Computed values

* Sc2Ni2SnTe (R3m), at 6 GPa: PBEsol lattice constant a 4.211 Å, lattice constant c 20.61 Å, density 7.140 g/cm³, mean distance to the nearest neighbour 2.545 Å, shortest distance from Ni to its first shell of neighbours 2.510 Å, longest distance from Ni to its first shell of neighbours 2.623 Å
* ordered GeS0.5Se0.5 (R-3m): PBEsol volume 20.2 Å³ per atom